Computed values

Calculations on SmTiGe (I4/mmm) with DFT-r2SCAN (remark: doubtful: the cell isn't fully relaxed) yield a N(E) within ~0.2 eV of E$_F$ of 1.755 states/eV per atom, a spin polarization near the Fermi level of 85.05 % and a maximum atom-resolved spin moment of 5.630 Bohr magnetons. Calculations on a (11-20) slab of ScAgGa (P6$_3$/mmc) (8.9 Å thick film) with GAM yield a N(E) within ~0.2 eV of E$_F$ of 0.772 states/eV per atom. Calculations on the (110) surface of Pt2Ni3 (I4/mmm) (5.7 Å film) with HSEsol (remark: doubtful: the cells may be in different spin or electronic states, so their differences needn't come from the stated change) yield a N(E) within ~0.2 eV of E$_F$ of 0.299 states/eV per atom, a spin polarization near the Fermi level of -25.72 % and a maximum atom-resolved spin moment of 1.295 Bohr magnetons. Calculations on a (10-11) slab of Fe$_2$Sb$_3$ (R-3c) (7.8 Å thick film) with DFT-PBEsol yield a N(E) within ~0.2 eV of E$_F$ of 0.947 states/eV per atom, a spin polarization near the Fermi level of -32.75 % and a maximum atom-resolved spin moment of 2.236 Bohr magnetons.